Formula  Symmetry  Case  Theory  Remark  Computed band gap [eV]
SnTaVS6  P-31m  -  HSE12s  not the ground state  0.00
K3MnCl5  I4/mcm  FM state  HISS  -  6.12
ZrNbSi2As2  P4mm  -  M06-SX  -  0.00
Sc4AuAg2Al  R-3m  -  HSE06 hybrid DFT  -  0.00